Computed values

We ran optB88-vdW//r²SCAN+rVV10 on the reaction [C2H3O2]* + Ru(tmm)(CO)3 → [C2H3O2]Ru(tmm)(CO)2* + CO (Ru(tmm)(CO)3 = tricarbonyl(trimethylenemethane)ruthenium) at a full inhibitor layer of acetic acid (bound by AcOH + OH* → C2H3O2* + H2O; 3.8 per nm²), less one molecule per cell, on disordered RuO2 layer on Ru(0001), with 3.8 OH per nm² (a model of ruthenium's native oxide) (1.57 nm² cell) (remark: not checked against measurements; its electronic state is in doubt; one patch of a glass that a learned potential made; the reference layer relaxed to a lower form) and found that its reaction energy with the products still adsorbed, referenced to the separated reactants is 0.59 eV and its reaction energy from the separated reactants to the separated products is 0.89 eV.
When the reaction Mo(C6H6)2 → C12H11Mo* + H* (by C-H scission) at a full inhibitor layer of butanethiol (bound by BuSH → C4H9* + S* + ½ H2; 2.7 per nm²), less one molecule per cell, on clean W(110) surface (1.48 nm² periodic slab model) is calculated with rev-vdW-DF2//r²SCAN+rVV10 (remark: not checked against measurements; a spectator ligand has slipped on or left its metal; a structure isn't fully relaxed; other bonds change too; the inhibitors move aside, over an unknown barrier), the reaction energy with the products still adsorbed, referenced to the separated reactants is -2.57 eV.
When (CH3)2NNH2* dissociation into N(CH3)2* and NH2* on Cu(111) is calculated with RPBE//rev-vdW-DF2 (remark: not checked against measurements), the reaction energy for separately adsorbed reactants and products is -0.37 eV.
When scission of surface-bound Si(CH$_3$)$_3$ into surface-bound Si(CH$_3$)$_2$ and CH$_3$ on Mo(110) is calculated with optB88-vdW//rev-vdW-DF2 (remark: not checked against measurements), the reaction energy for separately adsorbed reactants and products is -0.31 eV.
We ran rev-vdW-DF2 on the surface reaction O$_2$(ads) → 2 O(ads) on Ir(111) with 1.9 preadsorbed EtCp ligands per nm² (periodic surface cell of 1.61 square nanometres) (remark: not checked against measurements) and found that its reaction energy for separately adsorbed reactants and products is -2.32 eV.
When the reaction Ti(N(CH3)2)3* → Ti(N(CH3)2)2* + N(CH3)2* on Si-terminated TiSi(210) (axes b < c < a) is calculated with RPBE//rev-vdW-DF2 (remark: this method puts whole depositions too far uphill), the reaction energy for separately adsorbed reactants and products is 0.48 eV.
When the reaction B-O + H2O → B-OH + H-O of one molecule with one B-O bond in Si$_{28}$B$_6$P$_4$O$_{75}$ model of BPSG with three B and two P for every 14 Si (avg. over 3 typical bond sites) is calculated with rev-vdW-DF2 on r²SCAN+rVV10 geometries (remark: the same calculation in r2SCAN+rVV10 missed its lab check on reaction energies; the glass is a bond-switching model), the reaction energy relative to the gas-phase molecule and the pristine glass (negative = exothermic) is -0.18 eV.
When the reaction Al(N(CH3)2)(Cp)* → Al(Cp)* + N(CH3)2* on Al/Ir-terminated IrAl(110) is calculated with RPBE//rev-vdW-DF2 (remark: this method puts whole depositions too far uphill), the reaction energy for separately adsorbed reactants and products is 0.14 eV.